Calculated properties

| Formula | Space group | System | Method | Electronic DOS in a window of about ±0.4 eV centered on the Fermi energy [states/eV per atom] |
|---|---|---|---|---|
| YAgSi | P63/mmc, #194 | - | AM05 | 0.408 |
| Sc6AsPS4 | Pmmm, #47 | superlattice with 1/1 periodicity | r²SCAN | 0.436 |